Simulation summary

rocksalt rubidium bromide (Fm-3m, No. 225), neutral bromine self-interstitial, 32-atom cell, Br-rich | DFT (PBEsol) | formation energy: 1.37 eV
Ge5Si (Cm, No. 8), neutral vacant germanium site (next to 3 Ge and 1 Si), 30-atom cell, Si-rich | DFT (PBEsol) | formation energy: 2.72 eV
magnesium tantalum selenide Mg4Ta2Se9 (P-3c1, No. 165), neutral vacant magnesium site (site 1 of 2), 30-atom cell, from the pure elements | LAK (remark: doubtful: it includes the strain energy of another functional's geometry) | formation energy: 3.93 eV
BaC2N2S2 (C2/c), neutral N vacancy, 28-atom cell, from the pure elements | DFT-LDA (remark: doubtful: it includes the strain energy of another functional's geometry) | formation energy: 3.99 eV
ordered InP0.5As0.5 (P-4m2, No. 115), neutral indium-on-phosphorus antisite, 32-atom cell, from the pure elements | DFT (PBEsol) | formation energy: 2.20 eV
Mg3ZnO4 (Pm-3m), neutral Mg vacancy, 32-atom cell, from the pure elements | DFT (PBEsol) | formation energy: 7.55 eV
GaAl2Sb3 (P3m1), neutral Al vacancy (site 3 of 4), 36-atom cell, from the pure elements | r2SCAN meta-GGA (remark: doubtful) | formation energy: 2.82 eV
ordered Ga0.5Al0.5P (P3m1, No. 156), neutral phosphorus-on-gallium antisite, 36-atom cell, from the pure elements | DFT (PBEsol) | formation energy: 2.48 eV
tungsten sulfide selenide (P-3m1, No. 164), neutral vacant tungsten site (next to 6 S), 36-atom cell, from the pure elements | rev-vdW-DF2 (remark: doubtful: it includes the strain energy of another functional's geometry) | formation energy: 5.66 eV
B1 indium(III) nitride, neutral vacant indium site, 32-atom cell, In-rich | DFT-LDA | formation energy: 4.24 eV
ordered Ga0.5Al1.5O3 (R3, No. 146), neutral gallium-on-aluminum antisite (site 2 of 3), 70-atom cell, from the pure elements | PET-OMat-S+D3(BJ) (machine-learned potential) | formation energy: 3.12 eV
Al2In3As4Sb (Cm, No. 8), neutral vacant indium site (site 2 of 3), 30-atom cell, from the pure elements | PBE+D3(BJ) (remark: doubtful: it includes the strain energy of another functional's geometry) | formation energy: 2.47 eV
Li2Si (R-3m), neutral Li vacancy (13-fold site), 24-atom cell, Si-rich | revPBE (remark: doubtful: it includes the strain energy of another functional's geometry) | formation energy: 0.76 eV
scandium indium aluminum nitride Sc2In2AlN5 (Imm2, No. 44), neutral vacant scandium site (site 2 of 2), 30-atom cell, from the pure elements | DFT (PBEsol) | formation energy: 9.02 eV
scandium indium aluminum nitride ScIn3AlN5 (R3m, No. 160), neutral vacant nitrogen site (site 1 of 5), 30-atom cell, from the pure elements | r2SCAN meta-GGA | formation energy: 4.71 eV
tantalum molybdenum sulfide TaMoS4 (P-6m2, No. 187), neutral vacant tantalum site, under +1% of biaxial strain in the (0001) plane, 24-atom cell, from the pure elements | PBE+D3(BJ) | formation energy: 5.62 eV